DFT results

crystal; symmetry; theory; result
MgCo6As2P2; Amm2; r²SCAN; "max. atomic-sphere spin moment ms 0.71 Bohr magnetons; energy by which the best altermagnetic configuration is favored over the best non-altermagnetic one -9.1 meV per magnetic atom"
Mg4RhPd2Au; R-3m; r²SCAN; "bare Drude plasma energy 6.54 eV; smallest eigenvalue of the unscreened plasma frequency tensor 6.41 eV; lowest plasmon energy ħω_pl 13.07 eV; plasmonic figure of merit −ε′/ε″ at 633 nm 0.85; opaque-surface solar absorptance α_sol 28 %; luminous transmittance of a 10 nm thick film 35 %"
Fr3GeS3; C2/m; r2SCAN+rVV10; "Bader volume averaged over Fr sites 42.8 Å³; Bader volume averaged over Ge sites 15.5 Å³; Bader volume averaged over S sites 36.0 Å³"
tetragonal calcium cobalt tin germanide (CaCo4Sn2Ge4); I-42m, no. 121; r²SCAN; ρ × λ (worst axis) 44.3 ×10⁻¹⁶ Ω m²